First-principles data

MoCrP2 (P-3m1) (1/1 SL) was studied in HSEsol, where its bulk modulus B equals 244 GPa. Ga2NdSb (P4/mmm) was studied in r2SCAN, where its D(E) averaged from about 0.4 eV below to about 0.4 eV above EF equals 1.008 states/eV per atom, its spin polarisation near the Fermi level equals 57.52 % and its largest on-site spin moment equals 2.834 μ_B. Within r2SCAN, RuPSe (P2_1/c) is found to have an electron effective mass of 1.19 m₀. Ta3Fe2 (I4/mmm) was studied in PET-OMat-S (machine-learned potential), where its formation energy from the elements equals -0.03 eV atom⁻¹.